DFT results

Formula	Case	Method	Remark	Result
hydroxylated wz-ZnO(0001) (5.6 μ-OH nm⁻²)	surface O atom (bonded to H and 2 Zn; donating an H bond to O; 0.1 Å above the adsorbate-free surface's top heavy atom) beside intact adsorbed H2O, areal coverage of 0.92 per square nanometer	r2SCAN ΔSCF on r2SCAN+rVV10 geometries	the slab has an unscreened polarization field; the slab's own field lowers the top's lines by roughly 0.2 eV against the substrate's; a bond of the surface opens	O 1s binding energy (referenced to the vacuum level of the adsorbate-free surface, calibrated to one measured line) 533.82 eV; O 1s binding energy shift relative to the substrate peak 0.54 eV; initial-state contribution to the O 1s core-level shift relative to the substrate peak -0.37 eV
α-cristobalite SiO2(101) with 4.9 single silanols per nm²	O atom (bonded to C and Ga; accepting 2 H bonds from O) of intact adsorbed GaMe2(OiPr), coverage 0.61 per nm²	HSE06 ΔSCF on r2SCAN+rVV10 geometries	its lab check passed, but had no case like this	O 1s binding energy (referenced to the vacuum level of the adsorbate-free surface, calibrated to one measured line) 536.77 eV; O 1s binding energy shift relative to the substrate peak -1.18 eV
surface-hydroxylated m-HfO$_{2}$($\bar{1}$11) (2.3 OH_t and 2.3 OH_br per nm²)	O atom (bonded to C and Ti) of intact adsorbed Ti(OMe)4, areal coverage of 0.76 per square nanometer	PBEsol ΔSCF on r2SCAN+rVV10 geometries	its lab check passed, but had no case like this; a bond of the surface opens	O 1s binding energy (referenced to the vacuum level of the adsorbate-free surface, calibrated to one measured line) 537.58 eV; O 1s binding energy shift relative to the substrate peak 2.23 eV
bare Pt(111) surface	O atom (in C6H5CoO; bonded to C) of the adsorbed product of the step CoCp(CO)2 → Co(C5H5)(CO)* + CO*, areal coverage of 0.94 per square nanometer	r2SCAN ΔSCF on r2SCAN+rVV10 geometries	its lab check passed, but had no case like this; not fully relaxed in its magnetic state; the product may have lower forms	binding energy of the O 1s photoemission line (zero at the Fermi level, calibrated using one measured line) 531.09 eV
orthorhombic Hf0.5Zr0.5O2 between W(001) electrodes	O atom (bonded to 2 Zr at 2.02 to 2.15 Å and 1 Hf at 2.29 Å; 2.1 Å from the defect's centre; 4.0 Å into the orthorhombic Hf0.5Zr0.5O2 from the electrode's outer plane that the polarization points towards) at an O vacancy (2.0 Å into the orthorhombic Hf0.5Zr0.5O2 from the electrode's outer plane that the polarization points towards) in a stack	PBEsol ΔSCF on r2SCAN geometries	atoms' shifts narrowly missed their lab check; one small model of the interface; the oxide's binding energies are probably too high	O 1s CEBE (zero at E$_{F}$, scale calibrated to one measured line) 530.79 eV
rutile SnO$_{2}$(110) bearing terminal and bridging OH at 4.7 and 4.7 nm⁻² respectively	surface O atom (bonded to Sn, and to Sn of the adsorbate; accepting an H bond from O; level with the adsorbate-free surface's top heavy atom) beside the adsorbed product of the step (O)2Sn(NMe2)2* + H2O → (O)2Sn(NMe2)(OH)* + HNMe2 (earlier: Sn(NMe2)4 binds at O-H and loses NMe2 as HNMe2, then the grafted group loses NMe2 as HNMe2 to another O-H), areal coverage of 0.78 per square nanometer	r2SCAN ΔSCF on r2SCAN+rVV10 geometries	its lab check passed, but had no case like this; one NMe2 had taken a further hydrogen beforehand, which the equation doesn't show; the product may have lower forms	O 1s binding energy (referenced to the vacuum level of the adsorbate-free surface, calibrated to one measured line) 535.31 eV; O 1s binding energy shift relative to the substrate peak -0.69 eV; initial-state contribution to the O 1s core-level shift relative to the substrate peak -0.83 eV; ΔBE_final(O 1s) vs. substrate peak 0.14 eV
bare W(110)	O atom (bonded to H and O) of intact adsorbed H2O2, coverage 0.88 per nm²	r2SCAN ΔSCF on r2SCAN+rVV10 geometries	its lab check passed, but had no case like this; at best metastable, as a reacted form is lower	binding energy of the O 1s photoemission line (zero at the Fermi level, calibrated using one measured line) 531.11 eV
θ-TaN(0001), with a full layer of NH in the places of the next N	O atom (in ClMoO2; bonded to Mo; accepting 2 H bonds from N; one of 2 alike) of the adsorbed product of the step N-H* + MoO2Cl2 → N-MoO2Cl* + HCl, areal coverage of 1.12 per square nanometer	r2SCAN ΔSCF on r2SCAN+rVV10 geometries	its lab check passed, but had no case like this; an idealized termination; the program warned about the relaxation's electronic state; the slab is probably too thin, so it may be 0.4 eV off; the product may have lower forms	binding energy of the O 1s photoemission line (zero at the Fermi level, calibrated using one measured line) 529.83 eV
metal-insulator-metal stack (amorphous SiO$_{2}$, W(110) electrodes, O excess of 1.8 atoms/nm²)	O atom (bonded to 2 Si at 1.61 to 1.67 Å with an angle of 126°; 2.4 Å from the defect's centre; 3.4 Å into the amorphous SiO2 from the electrode's outer plane) at an O vacancy (1.7 Å into the amorphous SiO2 from the electrode's outer plane) in a stack	LAK ΔSCF on r2SCAN geometries	atoms' shifts narrowly missed their lab check; one small model of the interface; the stack has a lower, rebuilt form; the oxide's binding energies are probably too high	O 1s CEBE (zero at E$_{F}$, scale calibrated to one measured line) 531.95 eV
bare Cu2O(111)	surface O atom (bonded to 3 Cu, and to Si of the adsorbate; level with the adsorbate-free surface's top heavy atom) beside reacted SiHCl3 (split into Cl2HSi (on Cu and O) and Cl (on Cu)), coverage 0.81 per nm²	r2SCAN ΔSCF on r2SCAN+rVV10 geometries	its lab check passed, but had no case like this; another termination may be more stable; the surface is metastable, as it has a lower form; includes a rearrangement of the slab; other products may be lower	O 1s binding energy (referenced to the vacuum level of the adsorbate-free surface, calibrated to one measured line) 537.36 eV; O 1s binding energy shift relative to the substrate peak 1.63 eV; initial-state contribution to the O 1s core-level shift relative to the substrate peak 0.78 eV; ΔBE_final(O 1s) vs. substrate peak 0.85 eV
bare a-Al$_{2}$O$_{3}$ surface	O atom (in C2H5O; bonded to C, and to Al of the surface; accepting an H bond from O) of reacted EtOH (split into C2H5O (on Al) and H (on O)), areal coverage of 0.90 per square nanometer	HSE06 ΔSCF on r2SCAN+rVV10 geometries	one small patch, and a learned potential made the glass; other products may be lower	O 1s binding energy (referenced to the vacuum level of the adsorbate-free surface, calibrated to one measured line) 537.01 eV; O 1s binding energy shift relative to the substrate peak 0.18 eV
bare 4H-SiC(11-20)	O atom (bonded to H and C) of intact adsorbed acetylacetone (enol), coverage 0.93 per nm²	PBEsol ΔSCF on r2SCAN+rVV10 geometries	at best metastable, as a reacted form is lower	O 1s binding energy (referenced to the vacuum level of the adsorbate-free surface, calibrated to one measured line) 537.03 eV
HfO$_{2}$ (amorphous) contacted on both sides by Ti$_{3}$AlC(001)	added O atom (bonded to 1 Al at 1.85 Å, 1 Hf at 2.02 Å and 2 Ti at 2.22 to 2.36 Å; 1.2 Å outside the electrode's outer plane) at interstitial O (1.2 Å outside the electrode's outer plane) in a stack	LAK ΔSCF on r2SCAN geometries	atoms' shifts narrowly missed their lab check; one small model of the interface; includes a wider rearrangement of the stack; the stack's own moments are left out; the oxide's binding energies are probably too high	O 1s CEBE (zero at E$_{F}$, scale calibrated to one measured line) 530.90 eV
clean diamond C(100)(2×1), symmetric-dimer reconstruction	O atom (in C5H7O2; bonded to C, and to C of the surface) of reacted acetylacetone (enol) (split into C5H7O2 (on C) and H (on C)), areal coverage of 0.99 per square nanometer	PBEsol ΔSCF on r2SCAN+rVV10 geometries	other products may be lower	O 1s binding energy (referenced to the vacuum level of the adsorbate-free surface, calibrated to one measured line) 538.01 eV
bare monoclinic-phase ZrO$_{2}$ ($\bar{1}$11) substrate	surface O atom (bonded to 2 Zr, and to Zn of the adsorbate; 0.1 Å above the adsorbate-free surface's top heavy atom; one of 2 alike) beside the adsorbed product of the step ZnEt* → Zn* + Et* (earlier: ZnEt2 dissociates at its bond to Et), areal coverage of 0.75 per square nanometer	r2SCAN ΔSCF on r2SCAN+rVV10 geometries	its lab check passed, but had no case like this; the product may have lower forms	O 1s binding energy (referenced to the vacuum level of the adsorbate-free surface, calibrated to one measured line) 534.97 eV; O 1s binding energy shift relative to the substrate peak -0.18 eV; initial-state contribution to the O 1s core-level shift relative to the substrate peak -0.28 eV; ΔBE_final(O 1s) vs. substrate peak 0.10 eV
hydroxylated MgO(111) substrate with 13.1 × 10¹⁴ bridging OH groups/cm²	O atom (bonded to Mo; accepting an H bond from O; one of 2 alike) of intact adsorbed MoO2Cl2, areal coverage of 1.09 per square nanometer	PBEsol ΔSCF on r2SCAN+rVV10 geometries	its lab check passed, but had no case like this; a bond of the surface opens; less sure, as electrons probably drifted into a level that the hole pulls down	O 1s binding energy (referenced to the vacuum level of the adsorbate-free surface, calibrated to one measured line) 534.33 eV; O 1s binding energy shift relative to the substrate peak 1.97 eV
Mo(110), with half a layer of O in threefold hollows (2×1)	surface O atom (bonded to 3 Mo, and to Mo of the adsorbate; 0.1 Å above the adsorbate-free surface's top heavy atom) beside intact adsorbed MoOCl4, coverage 0.89 per nm²	PBEsol ΔSCF on r2SCAN+rVV10 geometries	its lab check passed, but had no case like this; partly dissociated, with a bond stretched by over 18%; at best metastable, as a reacted form is lower	binding energy of the O 1s photoemission line (zero at the Fermi level, calibrated using one measured line) 530.75 eV
Ir(111)-(2×2)-O (θ = 1/4, fcc sites)	surface O atom (bonded to Ir, and to Ti of the adsorbate; 0.8 Å above the adsorbate-free surface's top heavy atom) beside intact adsorbed TiBr4, areal coverage of 0.98 per square nanometer	r2SCAN ΔSCF on r2SCAN+rVV10 geometries	its lab check passed, but had no case like this; at best metastable, as a reacted form is lower; a bond of the surface opens	binding energy of the O 1s photoemission line (zero at the Fermi level, calibrated using one measured line) 529.72 eV
MIM capacitor with TiN(001) electrodes, amorphous HfO$_{2}$ and amorphous SiO$_{2}$ dielectrics and 1.7 added O per nm²	O atom (bonded to 2 Si at 1.59 to 1.66 Å with an angle of 166°; 2.2 Å from the defect's centre; 4.0 Å into the amorphous SiO2 from the electrode's outer plane) at an O vacancy (2.0 Å into the amorphous SiO2 from the electrode's outer plane) in a stack	LAK ΔSCF on r2SCAN geometries	atoms' shifts narrowly missed their lab check; one small model of the interface; the stack has a lower, rebuilt form; the oxide's binding energies are probably too high	O 1s CEBE (zero at E$_{F}$, scale calibrated to one measured line) 531.73 eV
bare (10$\bar{1}$0)-oriented β-Si$_{3}$N$_{4}$ surface	O atom (bonded to H and C) of intact adsorbed acetic acid, areal coverage of 0.76 per square nanometer	PBEsol ΔSCF on r2SCAN+rVV10 geometries	its lab check passed, but had no case like this; at best metastable, as a reacted form is lower; a bond of the surface opens	O 1s binding energy (referenced to the vacuum level of the adsorbate-free surface, calibrated to one measured line) 538.10 eV
(2×1)-reconstructed Si$_{0.5}$Ge$_{0.5}$(100) with each dimer atom capped by a single Cl	O atom (in OH; bonded to H, and to 2 Si of the surface) of reacted H2O2 (split into 2 × OH (on Si)), areal coverage of 0.82 per square nanometer	PBEsol ΔSCF on r2SCAN+rVV10 geometries	one random arrangement of the alloy; other products may be lower	O 1s binding energy (referenced to the vacuum level of the adsorbate-free surface, calibrated to one measured line) 538.37 eV
Cl–Ge(100)(2×1) with one Ge–Cl bond per dimer atom	O atom (in O4Ru; bonded to Ru, and to Ge of the surface; one of 2 alike) of reacted RuO4 (inserted into a surface bond), areal coverage of 0.78 per square nanometer	HSE06 ΔSCF on r2SCAN+rVV10 geometries	its lab check passed, but had no case like this; other products may be lower; less sure, as electrons probably drifted into a level that the hole pulls down	O 1s binding energy (referenced to the vacuum level of the adsorbate-free surface, calibrated to one measured line) 535.95 eV
Ru(0001)-(2×2) with 0.25 ML of O in hcp sites	O atom (in C12H9Co2O6; bonded to C; O-C 1.18 Å) of reacted dicobalt hexacarbonyl tert-butylacetylene (split into C12H9Co2O6 (on O and Ru) and H (on Ru)), areal coverage of 0.57 per square nanometer	PBEsol ΔSCF on r2SCAN+rVV10 geometries	its lab check passed, but had no case like this; other products may be lower	binding energy of the O 1s photoemission line (zero at the Fermi level, calibrated using one measured line) 531.16 eV
m-phase ZrO$_{2}$(010) film between TiN(001) contacts	added O atom (bonded to 5 Ti at 2.09 to 2.33 Å; in the electrode's outer plane) at O on N's site (in the electrode's outer plane) in a stack	LAK ΔSCF on r2SCAN geometries	atoms' shifts narrowly missed their lab check; one small model of the interface; the stack has a lower, rebuilt form; the stack's own moments are left out; the oxide's binding energies are probably too high	O 1s CEBE (zero at E$_{F}$, scale calibrated to one measured line) 530.72 eV
clean (010)-oriented NiSi surface (Pnma convention, b shorter than a and c)	O atom (bonded to C and Si; one of 2 alike) of intact adsorbed Si(OEt)4, areal coverage of 0.44 per square nanometer	RPBE ΔSCF on r2SCAN+rVV10 geometries	its lab check passed, but had no case like this; the thin slab distorts; the surface is metastable, as it has a lower form	binding energy of the O 1s photoemission line (zero at the Fermi level, calibrated using one measured line) 533.72 eV
AlN(0001) with H$_{2}$O adsorbed on a quarter of the first-layer Al atoms and OH on all the others	surface O atom (bonded to Al, and to Si of the adsorbate; level with the adsorbate-free surface's top heavy atom) beside reacted SiH2Cl2 (split into ClH2Si (on O) and Cl (with no bond to the surface)), areal coverage of 1.00 per square nanometer	HSE06 ΔSCF on r2SCAN+rVV10 geometries	its lab check passed, but had no case like this; the slab has an unscreened polarization field; the surface is metastable, as it has a lower form; the slab's own field lowers the top's lines by roughly 0.55 eV against the substrate's; other products may be lower	O 1s binding energy (referenced to the vacuum level of the adsorbate-free surface, calibrated to one measured line) 535.60 eV
anatase TiO$_{2}$(001) hydroxylated to 4.7 terminal OH groups/nm²	surface O atom (bonded to Ti, and to Ti of the adsorbate; accepting an H bond from O; level with the adsorbate-free surface's top heavy atom) beside the adsorbed product of the step O-Ti(NMe2)3* + OH → O-Ti(NMe2)2(OH)* + NMe2 (earlier: Ti(NMe2)4 binds at O-H and loses NMe2 as HNMe2), areal coverage of 0.78 per square nanometer	r2SCAN ΔSCF on r2SCAN+rVV10 geometries	its lab check passed, but had no case like this; the real surface's full reconstruction is left out; the product may have lower forms	O 1s binding energy (referenced to the vacuum level of the adsorbate-free surface, calibrated to one measured line) 535.62 eV; O 1s binding energy shift relative to the substrate peak -0.03 eV; initial-state contribution to the O 1s core-level shift relative to the substrate peak -0.36 eV; ΔBE_final(O 1s) vs. substrate peak 0.33 eV
amorphous InGaZnO4 with 6.9 OH per nm²	surface O atom (bonded to 2 Zn, and to B of the adsorbate; 0.1 Å below the adsorbate-free surface's top heavy atom) beside the adsorbed product of the step O-H* + O-BCl2* → (O)2BCl* + HCl (earlier: BCl3 binds at O-H and loses Cl as HCl), coverage 0.86 per nm²	PBEsol ΔSCF on r2SCAN+rVV10 geometries	its lab check passed, but had no case like this; one small patch, and a learned potential made the glass; the surface is metastable, as it has a lower form; the product may have lower forms	O 1s binding energy (referenced to the vacuum level of the adsorbate-free surface, calibrated to one measured line) 535.91 eV; O 1s binding energy shift relative to the substrate peak 1.27 eV
TaN(001)–amorphous Al$_{2}$O$_{3}$–TaN(001) junction with O added at an areal density of 4.8 nm⁻²	added O atom (bonded to 1 Ta at 1.77 Å and 1 Al at 1.91 Å with an angle of 168°; 2.0 Å into the amorphous Al2O3 from the electrode's outer plane) at interstitial O (2.0 Å into the amorphous Al2O3 from the electrode's outer plane) in a stack	LAK ΔSCF on r2SCAN geometries	atoms' shifts narrowly missed their lab check; one small model of the interface; the stack has a lower, rebuilt form; includes a wider rearrangement of the stack; atoms move off their sites; the oxide's binding energies are probably too high	O 1s CEBE (zero at E$_{F}$, scale calibrated to one measured line) 530.45 eV
bare Cu(111) surface	O atom (bonded to C and Si, and to Cu of the surface) of intact adsorbed Si(OEt)4, areal coverage of 0.67 per square nanometer	RPBE ΔSCF on r2SCAN+rVV10 geometries	its lab check passed, but had no case like this	binding energy of the O 1s photoemission line (zero at the Fermi level, calibrated using one measured line) 532.63 eV